First-principles data

Al₉Sc₂Y (No. 123) (temperature: 300) was studied in self-consistent phonons (a learned potential corrected by r2SCAN, on DFT's structure as the potential relaxed it when warm), where its lowest static phonon frequency in the supercell at 300 K (SCPH, r2SCAN-corrected potential) equals 60 1/cm, its lowest static phonon frequency among unit-cell-doubling modes at 300 K from SCPH using an r²SCAN-corrected interatomic potential equals 60 1/cm, its static SCPH frequency of the lowest zone-center optical mode at 300 K using an r2SCAN-corrected MLIP equals 117 1/cm, its anharmonicity score σ^A with quantum zero-point fluctuations at 300 K from SCPH using an r2SCAN-corrected machine-learned potential equals 0.15, its V(300 K) from SCPH with an ML potential corrected to r²SCAN equals 17.98 Å^3/atom and its F_vib(300 K, SCPH, r2SCAN-corrected MLIP) equals 11.0 meV atom⁻¹.